{"compound": "amorphous ternary oxide containing indium and gallium in a mole ratio of 1 to 1", "system": "In atom (neighbours O at 2.09, 2.14, 2.14, 2.18 and 2.24 Å; nearest metal In at 3.05 Å; 2.13 Å from the defect) at an O vacancy (charge +2; the missing O was bonded to 2 In and 1 Ga; nearest metals In at 2.1 Å, Ga at 2.5 Å, In at 2.6 Å, In at 3.2 Å and In at 3.3 Å)", "method": "r²SCAN", "remark": "such values missed their lab check, which had only other elements; a learned potential made the glass; includes a lasting rearrangement of the glass", "quadrupole coupling C_Q of ¹¹⁵In [MHz]": 242, "field-gradient asymmetry η": 0.20}
{"compound": "gaseous Hf(EtCp)(NMe2)3⁺", "system": "doublet, cation of: tris(dimethylamido)(ethylcyclopentadienyl)hafnium", "method": "ωB97X-D3(BJ)", "smallest N-Hf-N angle [degrees]": 101, "largest N-Hf-N angle [degrees]": 111}
{"compound": "gas-phase silylation reaction GaF₃ + SiH₄ → Ga(SiH₃)F₂ + HF", "method": "PBE0-D3(BJ)//ωB97X-D3(BJ)", "remark": "not checked against measurements", "activation enthalpy at 298 K (from separated reactants, singlet path) [kJ/mol]": 92.2}
{"compound": "ordered Sc₀.₁₂₅Al₀.₈₇₅N", "space_group": "Cm, #8", "system": "Si replacing Sc, atomically ordered alloy", "method": "r²SCAN", "distance from the Si atom to its nearest neighbour, N (charge +1) [Å]": 1.77, "displacement of the Si atom from the lattice site (charge +1) [Å]": 0.06, "distance from the Si atom to its nearest neighbour, N (charge 0) [Å]": 1.77, "displacement of the Si atom from the lattice site (charge 0) [Å]": 0.06}
{"compound": "PtO₂ adsorbed on the Pt (111) facet", "method": "r2SCAN+rVV10//rev-vdW-DF2", "remark": "the same calculation in rev-vdW-DF2 missed its lab check", "adsorption energy (negative if bound) [eV]": -3.65, "formation energy (against Pt(s), H2O(g) and H2(g)) [eV]": 3.21}
{"compound": "initially bare RuAl(110), after adsorbing 23.9 F per nm²", "system": "1.00 nm² cell", "method": "r2SCAN+rVV10", "remark": "a rebuilt layer, which a real surface needn't reach; from a provisional projection; r2SCAN+rVV10's magnetism here may be an artefact", "mean ICOHP of the intact back bonds to Al before the modification (surface Ru bonded to 1 F of the added atoms) [eV]": -1.68, "mean ICOHP of the intact back bonds to Al after the modification (surface Ru bonded to 1 F of the added atoms) [eV]": -1.67}
{"compound": "conversion of the ring species cyclo[CCHCH(O)CHCH]* to cyclo[CCCH(O)CHCH]* with release of H* onto Ir(211)", "method": "r2SCAN+rVV10//rev-vdW-DF2", "remark": "the same calculation in rev-vdW-DF2 missed its lab check", "activation barrier from the adsorbed reactant [eV]": 0.58}
{"compound": "amorphous In-Ga-Zn oxide (In:Ga:Zn = 2:3:1)", "system": "In atom (bonded to 6 O; 3.01 Å from the defect) at interstitial H (charge -1; as H on metal; nearest metals Zn at 1.6 Å, Ga at 1.9 Å, Zn at 2.3 Å, Ga at 2.8 Å and Ga at 3.0 Å)", "method": "HSE06 on r2SCAN geometries", "remark": "such values missed their lab check, which had only other elements; a learned potential made the glass; usually not the lowest form at this charge", "quadrupole coupling C_Q of ¹¹⁵In [MHz]": 119}
{"compound": "the gas-phase dissociative electron attachment e⁻ + SiFI2 → SiI2 + F⁻", "method": "B2GP-PLYP-D3(BJ)//ωB97X-D3(BJ)", "remark": "not checked against measurements", "thermochemical threshold energy at 0 K [eV]": 1.34}
{"compound": "a shorted capacitor of wurtzite AlN (0001) between C-ended TaC(111) electrodes", "system": "8 cation planes thick, rock-salt TaC strained to fit the film, abrupt single-domain model, at the interface that the polarization points toward", "method": "r2SCAN+rVV10", "remark": "not checked against measurements", "distance from the film's outermost cations to the electrode's first plane [Å]": 1.99, "buckling of the electrode's first plane [Å]": 0.00, "Bader charge of the nearer half of the electrode [e/nm²]": -7.26, "mean Bader charge of the film's outermost N [e]": -2.38, "greatest height of the film's N beyond its outermost cations [Å]": -0.61}
{"compound": "amorphous SiO₂ with a surface OH density of 4.1 nm⁻²", "system": "N atom (bonded to 2 C and Zr; one of 3 alike) of intact adsorbed Zr(NMe2)4, coverage = 0.69/nm2", "method": "HSE06 ΔSCF on r2SCAN+rVV10 geometries", "remark": "its lab check passed, but had no case like this; one small patch, and a learned potential made the glass; the surface is metastable, as it has a lower form; at best metastable, as a reacted form is lower", "core-level N 1s binding energy (from the vacuum level of the adsorbate-free surface, calibrated to one measured line) [eV]": 402.81}
{"compound": "underdense amorphous InGaZnO₄ of density 5.24 g/cm³", "system": "In atom (neighbours O at 2.08, 2.09, 2.10 and 2.33 Å; nearest metal Zn at 3.01 Å; 1.84 Å from the defect) with the most spin in its sphere at an O vacancy (charge +1; the missing O was bonded to 2 In and 2 Zn; nearest metals In at 1.8 Å, In at 2.1 Å, Zn at 2.2 Å, Zn at 2.3 Å and Ga at 3.4 Å)", "method": "LAK on r2SCAN geometries", "remark": "not checked against measurements; a learned potential made the glass; the isotropic part lacks core polarization; this form is never the stable one in HSE06", "isotropic ¹¹⁵In hyperfine coupling [MHz]": 3300, "principal ¹¹⁵In hyperfine value (smallest in size) [MHz]": 3194, "principal ¹¹⁵In hyperfine value (middle in size) [MHz]": 3197, "principal ¹¹⁵In hyperfine value (largest in size) [MHz]": 3510}
{"compound": "loss of CF₃ from Si(CF₃)Cl₂ to give SiCl₂ in the gas phase", "method": "PBE0-D3(BJ)//ωB97X-D3(BJ)", "remark": "not checked against measurements", "bond dissociation energy at 0 K [eV]": 1.74}
{"compound": "Er-substituted wurtzite AlN (33.3% cation-site substitution)", "system": "zero stress, one Al₃₂Er₁₆N₄₈ special quasirandom structure (SQS), single-domain", "method": "DFT-LDA", "remark": "the same calculation in r2SCAN+rVV10 missed its lab check", "piezoelectric constant d33 [pm/V]": 20.2, "piezoelectric constant d31 [pm/V]": -8.4, "piezoelectric constant d15 [pm/V]": -4.8, "piezoelectric constant d33,f of a clamped film (along c) [pm/V]": 10.24}
{"compound": "gas-phase reaction SnCl3(NHiPr) → SnHCl3 + HN=CMe2", "method": "transition-state theory on ωB97M-V//PBE0-D3(BJ)", "remark": "not checked against measurements", "log10 of the high-pressure rate constant in s⁻¹ (200 °C)": -10.4, "log10 of the high-pressure rate constant in s⁻¹ (300 °C)": -6.3, "log10 of the high-pressure rate constant in s⁻¹ (400 °C)": -3.3}
{"compound": "scandium", "space_group": "P6₃/mmc, #194", "system": "1/3[11̄00](0001) slip", "method": "r²SCAN", "remark": "not checked against measurements", "unstable stacking fault energy (relaxed only along the normal) [mJ/m²]": 250, "fraction of the slip at the energy's maximum (relaxed only along the normal)": 0.64, "greatest restoring stress (relaxed only along the normal) [GPa]": 3.43, "fault energy after the whole slip (relaxed only along the normal) [mJ/m²]": 193}
{"compound": "amorphous ternary oxide containing indium and zinc in a mole ratio of 2 to 1", "system": "O atom (bonded to 1 In and 3 Zn; 3.02 Å from the defect) at interstitial H (charge -1; as H on metal; nearest metals Zn at 1.6 Å, In at 2.1 Å, In at 3.1 Å, In at 3.6 Å and Zn at 3.6 Å)", "method": "r²SCAN", "remark": "not checked against measurements; a learned potential made the glass; usually not the lowest form at this charge; without the cell's charged background, about 0.2 eV higher per unit of positive charge; with the core hole its sign may differ", "initial-state O 1s binding-energy shift (relative to its element's mean in the defect-free film) [eV]": -0.07, "initial-state O 1s binding-energy shift (relative to the same atom without the defect) [eV]": -0.09}
{"compound": "h-boron nitride", "system": "N-site vacancy, at the measured lattice, charge +1, atom: N with 3 B at 1.41 to 1.48 Å, 2.5 Å from the defect", "method": "r²SCAN", "remark": "the vacancy's electrons may be shared out unevenly", "Bader charge of N (ground state) [e]": -2.22, "change in the Bader charge of N (from the perfect crystal) [e]": 0.00}
{"compound": "single gas-phase pair of neutral As and Cs atoms", "system": "lowest-energy state found, μ > 0 for Cs(δ+) polarity", "method": "scalar-relativistic r2SCAN", "dipole moment (1.3 Å apart) [D]": 3.29, "dipole moment (1.4 Å apart) [D]": 3.63, "dipole moment (1.5 Å apart) [D]": 3.99, "dipole moment (1.6 Å apart) [D]": 4.36, "dipole moment (1.8 Å apart) [D]": 5.08, "dipole moment (2 Å apart) [D]": 5.74}
{"compound": "zinc-blende gallium arsenide", "system": "As-site vacancy, spin magnetic moments of 0 and 1 μB in charge states +3 and +2, respectively", "method": "DD-r2SCAN", "remark": "one charge is never the lowest (negative U); such barriers missed their lab check, and real ones can be far lower", "classical capture barrier from the configuration-coordinate curves (hole capture at charge +2) [eV]": 0.03, "Marcus capture barrier (hole capture at charge +2) [eV]": 0.02}
{"compound": "the gas-phase dissociative electron attachment e⁻ + Rh(acac)2 → Rh(acac) + acac⁻", "system": "acac: acetylacetonato", "method": "ωB97M-V//ωB97X-D3(BJ)", "remark": "not checked against measurements; a ground state's spin is unsure; spin-contaminated", "thermochemical threshold energy at 0 K [eV]": 1.23}
{"compound": "scandium trialuminide", "space_group": "Pm3̄m, #221", "system": "Cu replacing Sc", "method": "r²SCAN", "relaxation volume (216-site supercell) [Å³]": -4.4, "distance from the defect atom to the nearest Al atom [Å]": 2.55, "displacement of the Cu defect atom from the center of its site [Å]": 0.50, "Bader charge of the Cu defect atom [e]": -0.96}
{"compound": "bixbyite In2O3", "space_group": "Ia-3", "system": "interstitial As", "method": "HSE06 + a hydrogenic model with r2SCAN's band mass", "remark": "a lower state may be missing; the host's gap may be too narrow; this method missed its lab check", "transition level above valence band (+3/+2) [eV]": 2.38, "transition level below conduction band (+3/+2) [eV]": 0.23, "transition level above valence band (+2/+1) [eV]": 2.51, "transition level below conduction band (+2/+1) [eV]": 0.10, "transition level above valence band (+1/0) [eV]": 2.58, "transition level below conduction band (+1/0) [eV]": 0.03}
{"compound": "organosilicate glass (SiCOH) with CH3/Si = 1 (Si₂₂C₂₂O₃₃H₆₆ model)", "system": "reaction Si-O + HF → Si-F + H-O of one molecule with one Si-O bond, in the activated complex formed at one typical bond 1.63 Å long, with 3 O and 1 C around the attacked silicon and 2 Si around the outgoing oxygen at 148° to the bond", "method": "r2SCAN+rVV10", "remark": "the glass is a bond-switching model; a higher saddle may lie on the way", "Bader charge of the attacked Si [e]": 3.14, "Bader charge of the leaving O [e]": -1.56, "Bader charge of the molecule's F [e]": -0.82, "Bader charge of the transferred H [e]": 0.69}